{"formula": "solute oxygen at the asymmetric (10 -9 -1 7)/(5 -11 6 7) interface between two hcp ruthenium grains misoriented by 22°", "case": "lowest arrangement found, 3.37 solute atoms per nm²", "xc": "RPBE", "remark": "not checked against measurements; a lower structure may exist", "ΔE_seg averaged per solute atom, reference most stable site in bulk Ru (negative = bound) [eV]": -2.36}